Calculated properties

Compound; Symmetry; Method; Energy of mixing from Mn2BiS and Mn2BiSe in the R-3m structure [meV/atom]; Poisson's ratio (Hill average); Longitudinal speed of sound in a polycrystal [km/s]; Transverse speed of sound in a polycrystal [km/s]; Elastic Debye temperature [K]
monoclinic Mn6Bi3SeS2; C2/m, No. 12; GGA-PBEsol; -2.851; 0.265; 3.718; 2.103; 266.1